LDA predicts that a (11-20)-oriented surface of Co3PtPd intermetallic (R3m) (thickness t = 5.3 Å) has a density of states within about 0.2 eV of the Fermi level of 1.187 states/eV per atom, a spin polarisation near the Fermi level of -80.07 % and a largest spin moment on one atom of 2.022 μB.
HSE06 gives a (100)-oriented surface of AuIn3 intermetallic (Pmmn) (thickness t = 10.4 Å) a density of states within about 0.2 eV of the Fermi level of 0.370 states/eV per atom.
r2SCAN predicts that the (11-20) surface of HfNbWC3 (P3m1) (4.7 Å film) has a density of states within about 0.2 eV of the Fermi level of 0.506 states/eV per atom.
r2SCAN gives the (11-20) surface of CoCuO3 (R-3) (9.7 Å film) a density of states within about 0.2 eV of the Fermi level of 0.322 states/eV per atom, a spin polarisation near the Fermi level of -89.50 % and a largest spin moment on one atom of 0.797 μB.
r²SCAN+rVV10 gives a (11-20)-oriented surface of Ru3Ir2Ni intermetallic (P3m1) (thickness t = 6.7 Å) a density of states within about 0.2 eV of the Fermi level of 1.420 states/eV per atom.
PBEsol predicts that a (110)-oriented surface of VAgAl2 intermetallic (P4/mmm) (thickness t = 5.8 Å) has a density of states within about 0.2 eV of the Fermi level of 0.607 states/eV per atom, a spin polarisation near the Fermi level of -47.86 % and a largest spin moment on one atom of 0.961 μB.
N12 predicts that the (10-10) surface of In6N3PAs2 (P31m) (17.3 Å film) has a density of states within about 0.2 eV of the Fermi level of 0.063 states/eV per atom.
r2SCAN predicts that Ti3Co intermetallic (Imm2) has a density of states within about 0.2 eV of the Fermi level of 1.071 states/eV per atom and a mean Fermi velocity of 1.752 10⁵ m/s.
optB88-vdW predicts that a (100)-oriented surface of strontium palladium ruthenium germanide SrPdRuGe2 (I-4m2) (thickness t = 4.2 Å) (remark: doubtful) has a density of states within about 0.2 eV of the Fermi level of 0.606 states/eV per atom.
vdW-DF2 predicts that a (100)-oriented surface of Ca6AuAg intermetallic (I4/mmm) (thickness t = 13.0 Å) has a density of states within about 0.2 eV of the Fermi level of 0.972 states/eV per atom.
rev-vdW-DF2 predicts that a 2D slab of HfPtSe3Te (C2/m) (2 layers thick) has a density of states within about 0.2 eV of the Fermi level of 0.277 states/eV per atom.
HSE06 gives a (100)-oriented surface of In6GaBi2 intermetallic (C2/m) (thickness t = 9.2 Å) a density of states within about 0.2 eV of the Fermi level of 0.438 states/eV per atom.
PBEsol predicts that the copper germanide Cu3Ge (Pm-3m) has a density of states within about 0.2 eV of the Fermi level of 0.319 states/eV per atom and a mean Fermi velocity of 9.690 10⁵ m/s.
SOGGA gives a (100)-oriented surface of strontium silver gallium silicide SrAg2GaSi (I4mm) (thickness t = 4.4 Å) (remark: doubtful) a density of states within about 0.2 eV of the Fermi level of 0.443 states/eV per atom.
HISS predicts that ScMoO2 (R-3m) has a density of states within about 0.2 eV of the Fermi level of 0.409 states/eV per atom and a mean Fermi velocity of 5.494 10⁵ m/s.
HSE06 gives a (101)-oriented surface of Rh5Zn intermetallic (P4/mmm) (thickness t = 5.2 Å) a density of states within about 0.2 eV of the Fermi level of 0.784 states/eV per atom.